r²SCAN gives Zn5NbZr6 in Immm an abs. cross section per particle volume (small sphere in water, 400–700 nm) of 12 μm²/μm³ and an abs. cross section per particle volume (small sphere in water, 700–1350 nm) of 4.5 μm²/μm³.